Simulation summary

## wurtzite GaN (P63mc), Mn on Ga's site next to Zn on Ga's site, charge -1, spin 2, about Cs symmetry, nucleus: Ga with 4 N at 1.92 to 1.96 Å, 3.16 Å from the atom with the most spin, mean of 2 alike
PBEsol on HSE06 geometries results
⁶⁹Ga quadrupolar coupling constant C<sub>Q</sub>: -10.3 MHz
net unpaired spin inside the atomic Voronoi polyhedron: 0.011 electrons

## monoclinic gallium oxide, substitutional calcium on the gallium site (Ca<sub>Ga</sub>), charge +1, spin 1, on the Ga site with 6 O at a mean 2.00 Å, about C1 symmetry, nucleus: Ga with 4 O at 1.81 to 1.88 Å, 3.59 Å from the atom with the most spin
DD-PBE0 on HSE06 geometries results
remark: the sign means little, as η is near 1
⁶⁹Ga quadrupolar coupling constant C<sub>Q</sub>: -32.4 MHz